First-principles data

At the HSE level, Al4CoGe2Sc2 (space group I4/mmm) (-3.6% equibiaxial strain in (100), other strain components zero) shows a mean density of states in a window of roughly ±0.2 eV centred on EF of 0.193 states/eV per atom, a strain energy of 39.99 meV/atom and an average of the two in-plane principal stresses (tension taken as positive) of -11.63 GPa.

According to r²SCAN, AuCeGe (space group P6_3mc) has a net magnetization of 0.33 μB/atom.

At the r²SCAN level, BiCa4N2SbZn2 (space group P4/mmm) (sheared by +3% between the [001] and [110] axes) shows a mean distance to the closest neighbouring atom of 2.451 Å, a shortest Bi–neighbor distance in the first coordination shell of 3.205 Å and a distance from bismuth to the furthest atom in its first coordination sphere of 3.557 Å.

According to GGA-PBEsol, Co2FeNi2 (space group R3m) has a lattice parameter a of 2.450 Å, a lattice parameter c of 30.39 Å, a theoretical density of 9.181 g/cm3, a mean distance to the closest neighbouring atom of 2.450 Å, a shortest Fe–neighbor distance in the first coordination shell of 2.450 Å and a distance from iron to the furthest atom in its first coordination sphere of 2.499 Å.

At the WC level, Fe6Ga2N (space group Fm-3m) shows a net magnetization of 1.08 μB/atom.

According to GGA-PBEsol, AgAuV6 (space group Pm-3) has a formation enthalpy of 0.08 eV/atom.

According to r²SCAN, AgScZn6 (space group P4/mmm) has a mean density of states in a window of roughly ±0.2 eV centred on EF of 0.272 states/eV per atom.

According to PBEsol+DMFT, Au2Co2O6Te (space group C2/m) (+4.5% equibiaxial strain in (010), other strain components zero) has a highest long-lived on-site d-electron moment in the paramagnetic (PM) phase of 2.890 μB and a maximum equal-time d-shell moment of 2.912 μB.

According to GGA-PBEsol, ordered Cs2CaCl2I0.5Br1.5 (space group Amm2) (uniaxially strained by +1% along [010], zero transverse strain) has a calculated minimum direct energy gap of 4.384 eV.

At the PET-OMat-S (machine-learned potential) level, N5Nb2Ta2Ti (space group P-6m2) shows a volume per atom of 10.8 A^3/atom.

According to rVV10, C2H4O2SSe (space group Pc) (at 3 GPa) has an electron band mass of 0.85 m₀.

At the mBJ level, Ba3HfMn2O9 (space group P-3m1) (sheared by +4.5% between the [0001] and [11-20] axes) shows a net magnetization of 0.00 μB/atom.

According to r²SCAN, KSe4TaTl2 (space group I-42m) (keeping the RbTl2TaSe4 lattice) has an elastic constant C13 of 6.71 GPa, an elastic constant C33 of 23.16 GPa, an elastic constant C44 of 2.30 GPa, a Poisson's ratio (Hill) of 0.367, a longitudinal wave velocity of the polycrystalline aggregate of 1.972 km/s and a polycrystalline shear wave velocity of 0.905 km/s.

According to GGA-PBEsol, AsCaPt2 (space group I-42d) (keeping the BaPt2As lattice) has a mean density of states in a window of roughly ±0.2 eV centred on EF of 0.423 states/eV per atom.

At the PET-OMat-S (machine-learned potential) level, Al3Te4 (space group C2/m) shows a volume per atom of 27.2 A^3/atom.

At the optB88-vdW level, Ge4Pd3Sr2Zn (space group P-4m2) shows a formation enthalpy of -0.64 eV/atom.

At the r²SCAN level, FeNi8Au2 (space group C2/m) shows a mean density of states in a window of roughly ±0.4 eV centred on EF of 0.872 states/eV per atom, a spin polarization around the Fermi energy of -66.59 % and a maximum spin magnetic moment on a single atom of 3.129 μB.

According to HISS, Pt3V (space group I4/mmm) (keeping the VAg3 lattice) has a mean density of states in a window of roughly ±0.2 eV centred on EF of 0.529 states/eV per atom, a spin polarization around the Fermi energy of 56.98 % and a maximum spin magnetic moment on a single atom of 2.273 μB. Experimentally, unstrained Pt3V (phase not stated) has an ordered moment of 1 μB (for V, 1.7 K, atomically ordered).

According to HSE, BeSnZnSe3 (space group P3m1) has a calculated minimum direct energy gap of 2.218 eV.

At the DFT-LDA level, O6SnSrTi2 (space group R3) shows a calculated minimum direct energy gap of 2.114 eV.

According to GGA-PBEsol, ordered Lu2Si1.5Ge0.5O7 (space group R-3m) has an electron band mass of 0.49 m₀.

According to BEEF-vdW, CrNiPPt4 (space group P4/mmm) has a volume per atom of 14.9 A^3/atom.

At the r²SCAN level, BaSrSbI (space group R3m) shows an elastic constant C13 of 14.68 GPa, an elastic constant C33 of 30.85 GPa, an elastic constant C44 of 13.81 GPa, a Poisson's ratio (Hill) of 0.257, a longitudinal wave velocity of the polycrystalline aggregate of 2.978 km/s and a polycrystalline shear wave velocity of 1.704 km/s.

According to GGA-PBEsol, SnGeO4 (space group Cmmm) (+1.2% biaxial strain in the (100) plane) has a volume per atom of 11.0 A^3/atom.

At the B1WC level, ruthenium tetraoxide (space group C2/c) shows a calculated minimum direct energy gap of 3.629 eV.

According to GGA-PBEsol, CuInSiTe4 (space group I-4) has an electron band mass of 0.48 m₀.

According to DFT-LDA, OsRhPtNi (space group Pmmm) (on the lattice of FeRhPtNi) has a net magnetization of 0.00 μB/atom.

At the HSE level, lanthanum yttriate (space group Imma) shows a calculated minimum direct energy gap of 5.242 eV.

At the GGA-PBEsol level, Al2As3Na2 (space group P2_1/c) (+2.4% equibiaxial strain in (010), other strain components zero) shows a frequency of the lowest Γ-point optical mode (negative values denote imaginary frequencies) of 29.84 cm⁻¹.

At the HSE level, B2BiKO6 (space group R-3) shows a formation enthalpy of -1.87 eV/atom.

At the PET-OMAD-S (machine-learned potential) level, ScGa2Al4P7 (space group Imm2) shows a formation enthalpy of -0.55 eV/atom.

At the v2-sregTM level, Ru4RhNi (space group P3m1) shows a calculated VBM–CBM gap of 0.00 eV.